{"formula": "La₂SiO₅ (lanthanum oxyorthosilicate)", "sg": "C2/c", "xc": "r2SCAN", "frequency of the most intense IR-active phonon [cm-1]": 944, "band strength A of the most intense IR absorption [km/mol]": 1012, "total IR intensity [km/mol]": 6822, "highest polar longitudinal optical phonon frequency [cm-1]": 1019}
{"formula": "ZrOSe", "sg": "P2₁3", "case": "free carriers (electrons)", "xc": "r2SCAN with spin–orbit coupling", "Seebeck coefficient at 600 K and a carrier concentration of 1e+18 cm⁻³ [uV/K]": -731, "Seebeck coefficient at 600 K and a carrier concentration of 1e+19 cm⁻³ [uV/K]": -533, "Seebeck coefficient at 600 K and a carrier concentration of 1e+20 cm⁻³ [uV/K]": -336, "Seebeck coefficient at 600 K and a carrier concentration of 1e+21 cm⁻³ [uV/K]": -151}
{"formula": "SmTe₂ (samarium ditelluride)", "sg": "P4/nmm", "xc": "r2SCAN+rVV10", "V/N [A^3/atom]": 29.8}
{"formula": "Hf₂O(PO₄)₂ (hafnium oxide phosphate)", "sg": "Cmce", "case": "at 300 K", "xc": "r2SCAN", "Λ_median of heat-carrying phonons [nm]": 41, "v_median of heat-carrying phonons [km s⁻¹]": 3.0, "median τ_ph (heat carriers) [ps]": 11}